Calculated properties

| crystal | space group | system | theory | remark | result |
|---|---|---|---|---|---|
| Pd₃S | No. 63 | substitutional antimony impurity at the palladium site (Sb_Pd) (10-fold site), dopant: Sb, 8.33% | r²SCAN | - | density of electronic states g(E) within roughly 0.4 eV on either side of the Fermi level 0.520 states/eV per atom |
| MgSc₃Au₂ | No. 123 | neutral scandium vacancy (V_Sc) (13-fold site), 54-site supercell | vdW-DF-C09 | - | density of electronic states g(E) within roughly 0.4 eV on either side of the Fermi level 0.887 states/eV per atom |
| LaBiTe | P4/nmm | P substituting for Te, 1 in 8 | MS2 | doubtful: it includes the strain energy of another functional's geometry | substitution energy 1.7 eV |
| Hf₆FeAs₂ | No. 189 | - | GGA-PBEsol | - | ω_max(Γ) of the simulation cell 221.7 cm⁻¹; polycrystalline Poisson's ratio ν (Hill average) 0.264; longitudinal sound speed in the polycrystalline material 4.454 km/s; shear sound speed (polycrystalline) 2.523 km/s; elastic Debye temperature θD 317.6 K |